Crystal, System, Functional, Remark, C 1s XPS binding energy referred to the vacuum level of the surface before adsorption and calibrated to a single measured peak [eV]
β-Si3N4(0001) surface with 6.0 NH2 and 6.0 NH groups per nm², "C atom (bonded to 3 H and Ga; one of 3 alike) of intact adsorbed GaMe3, areal coverage of 0.67 per square nanometer", r2SCAN ΔSCF on r2SCAN+rVV10 geometries, "its lab check passed, but had no case like this", 287.19